{"compound": "MgPtAl", "space_group": "Pnma", "system": "neutral Pt vacancy, 24-atom cell", "method": "r2SCAN meta-GGA", "D(E) averaged from about 0.4 eV below to about 0.4 eV above E_F [states/eV per atom]": 0.330}
{"compound": "Pt3TeS3Se2", "space_group": "P3m1, #156", "system": "Sb on the S site (Sb_S) (site 1 of 3), 1 in 12", "method": "HSEsol", "D(E) averaged from about 0.4 eV below to about 0.4 eV above E_F [states/eV per atom]": 0.138}
{"compound": "V", "space_group": "Pm-3n, #223", "system": "neutral interstitial O atom (O_i), 32-atom cell", "method": "HSE06 hybrid DFT", "D(E) averaged from about 0.4 eV below to about 0.4 eV above E_F [states/eV per atom]": 0.657}
{"compound": "HfCoGe", "space_group": "P4/nmm, #129", "system": "neutral Co vacancy defect (Vac_Co), 24-atom cell", "method": "TPSS", "D(E) averaged from about 0.4 eV below to about 0.4 eV above E_F [states/eV per atom]": 0.655}
{"compound": "Mg4Ag3", "space_group": "R-3, #148", "system": "neutral Mg vacancy defect (Vac_Mg) (next to 6 Ag and 8 Mg), 28-atom cell", "method": "r2SCAN meta-GGA", "D(E) averaged from about 0.4 eV below to about 0.4 eV above E_F [states/eV per atom]": 0.305}
{"compound": "ScAu", "space_group": "Pm-3m, #221", "system": "Hf on the Sc site (Hf_Sc), 1 in 16", "method": "DFT (PBEsol)", "D(E) averaged from about 0.4 eV below to about 0.4 eV above E_F [states/eV per atom]": 0.852}
{"compound": "Sr2ZnGeN", "space_group": "P-1, #2", "system": "neutral Zn vacancy defect (Vac_Zn), 30-atom cell", "method": "HSE06 hybrid DFT", "D(E) averaged from about 0.4 eV below to about 0.4 eV above E_F [states/eV per atom]": 0.104}
{"compound": "Ru4IrNi2", "space_group": "P3m1, #156", "system": "Mn on the Ni site (Mn_Ni) (site 4 of 4), 6.25% Mn", "method": "DFT (PBEsol)", "D(E) averaged from about 0.4 eV below to about 0.4 eV above E_F [states/eV per atom]": 1.117, "spin polarisation near the Fermi level [%]": 2.05, "total spin moment per cell [μ_B]": 1.692, "maximum spin magnetic moment on a single atom [μ_B]": 2.310}
{"compound": "Ca3Ag2Al7", "space_group": "R-3m", "system": "neutral Ca vacancy (20-fold site), 48-atom cell", "method": "r2SCAN meta-GGA", "D(E) averaged from about 0.4 eV below to about 0.4 eV above E_F [states/eV per atom]": 0.376}
{"compound": "IrPtSi", "space_group": "F-43m, #216", "system": "Bi on the Si site (Bi_Si), 1 in 8", "method": "DFT (PBEsol)", "D(E) averaged from about 0.4 eV below to about 0.4 eV above E_F [states/eV per atom]": 0.315}
{"compound": "kotulskite (PdTe)", "system": "Bi on the Pd site (Bi_Pd), 12.5% Bi", "method": "DFT (PBEsol)", "D(E) averaged from about 0.4 eV below to about 0.4 eV above E_F [states/eV per atom]": 0.532}
{"compound": "Zr5Sn4", "space_group": "P6_3/mcm, #193", "system": "Pb on the Sn site (Pb_Sn) (8-fold site), 6.25% Pb", "method": "HSE06 hybrid DFT", "D(E) averaged from about 0.4 eV below to about 0.4 eV above E_F [states/eV per atom]": 0.442}
{"compound": "Ca4GaP", "space_group": "P4/mmm, #123", "system": "Al on the Ga site (Al_Ga), 12.5% Al", "method": "mBEEF", "D(E) averaged from about 0.4 eV below to about 0.4 eV above E_F [states/eV per atom]": 0.386}
{"compound": "Ta3Au2", "space_group": "I4/mmm, #139", "method": "r²SCAN+SOC", "D(E) averaged from about 0.4 eV below to about 0.4 eV above E_F [states/eV per atom]": 0.570}
{"compound": "W7Mo", "space_group": "R-3m", "system": "Ta substituting for Mo, 1 in 4", "method": "optB86b-vdW", "D(E) averaged from about 0.4 eV below to about 0.4 eV above E_F [states/eV per atom]": 0.531}
{"compound": "MnFe2Ga3", "space_group": "Cmmm", "system": "Co substituting for Fe, 1 in 12", "method": "r2SCAN meta-GGA", "D(E) averaged from about 0.4 eV below to about 0.4 eV above E_F [states/eV per atom]": 0.391, "spin polarisation near the Fermi level [%]": 3.45, "total spin moment per cell [μ_B]": 0.571, "maximum spin magnetic moment on a single atom [μ_B]": 3.369}
{"compound": "NbPt3", "space_group": "P2_1/m, #11", "system": "Ag on the Nb site (Ag_Nb) (site 2 of 2), 1 in 8", "method": "r²SCAN+SOC", "D(E) averaged from about 0.4 eV below to about 0.4 eV above E_F [states/eV per atom]": 0.598}
{"compound": "PtAuAg2", "space_group": "Pmm2, #25", "method": "r²SCAN+D3(BJ)-ATM+SOC", "D(E) averaged from about 0.4 eV below to about 0.4 eV above E_F [states/eV per atom]": 0.375}
{"compound": "MgCoNi2C", "space_group": "P4/mmm, #123", "system": "neutral Co-on-Mg antisite defect (Co_Mg), 30-atom cell", "method": "HSE06 hybrid DFT", "D(E) averaged from about 0.4 eV below to about 0.4 eV above E_F [states/eV per atom]": 0.143, "spin polarisation near the Fermi level [%]": 3.74, "total spin moment per cell [μ_B]": 8.89, "maximum spin magnetic moment on a single atom [μ_B]": 2.395}
{"compound": "Hf3VC4", "space_group": "Pm-3m, #221", "system": "Zr on the Hf site (Zr_Hf), 1 in 12", "method": "DFT (PBEsol)", "D(E) averaged from about 0.4 eV below to about 0.4 eV above E_F [states/eV per atom]": 0.354}
{"compound": "Ta3As", "space_group": "I-4, #82", "method": "HSE06 hybrid DFT", "D(E) averaged from about 0.4 eV below to about 0.4 eV above E_F [states/eV per atom]": 0.424}
{"compound": "Sc3MoN4", "space_group": "P2/c, #13", "system": "B on the N site (B_N) (next to 1 Mo and 5 Sc), 1 in 16", "method": "HSE03", "D(E) averaged from about 0.4 eV below to about 0.4 eV above E_F [states/eV per atom]": 0.167}
{"compound": "TiMoSeTe3", "space_group": "P-1", "system": "neutral Se vacancy, 24-atom cell", "method": "HSE06 hybrid DFT", "remark": "doubtful: the average over energy may be far from the value at the Fermi level itself, and can even change the other way", "D(E) averaged from about 0.4 eV below to about 0.4 eV above E_F [states/eV per atom]": 0.279}
{"compound": "TiNi3Si4", "space_group": "Pm", "system": "neutral Si vacancy (site 3 of 4), 32-atom cell", "method": "r2SCAN meta-GGA", "D(E) averaged from about 0.4 eV below to about 0.4 eV above E_F [states/eV per atom]": 0.533}
{"compound": "MgScGa", "space_group": "P31m, #157", "system": "neutral Sc vacancy defect (Vac_Sc), 27-atom cell", "method": "MGGAC", "D(E) averaged from about 0.4 eV below to about 0.4 eV above E_F [states/eV per atom]": 0.406}
{"compound": "La2Au4GaSi3", "space_group": "P-4m2, #115", "system": "neutral La vacancy defect (Vac_La), 30-atom cell", "method": "DFT (PBEsol)", "D(E) averaged from about 0.4 eV below to about 0.4 eV above E_F [states/eV per atom]": 0.407}
{"compound": "CuNiP", "space_group": "F-43m, #216", "method": "optB88-vdW", "D(E) averaged from about 0.4 eV below to about 0.4 eV above E_F [states/eV per atom]": 0.591}
{"compound": "TiWMoAl9", "space_group": "Fmm2", "system": "neutral Al vacancy (next to 8 Al, 2 Mo and 2 Ti), 36-atom cell", "method": "OFR2", "D(E) averaged from about 0.4 eV below to about 0.4 eV above E_F [states/eV per atom]": 0.275}
{"compound": "δ-TiN", "system": "Si on the Ti site (Si_Ti), 1 in 27", "method": "r2SCAN meta-GGA", "D(E) averaged from about 0.4 eV below to about 0.4 eV above E_F [states/eV per atom]": 0.391}
{"compound": "6H-BaFeO3", "space_group": "P6_3/mmc, #194", "method": "BEEF-vdW", "D(E) averaged from about 0.4 eV below to about 0.4 eV above E_F [states/eV per atom]": 0.243, "spin polarisation near the Fermi level [%]": -80.72, "maximum spin magnetic moment on a single atom [μ_B]": 3.566}
{"compound": "Sc14Hf14Ir19Pd2", "space_group": "P1, #1", "system": "close pair", "method": "HSE03", "D(E) averaged from about 0.4 eV below to about 0.4 eV above E_F [states/eV per atom]": 0.283}
{"compound": "Pd7Au6Sn3", "space_group": "P4/mmm, #123", "method": "DFT-LDA", "D(E) averaged from about 0.4 eV below to about 0.4 eV above E_F [states/eV per atom]": 0.362}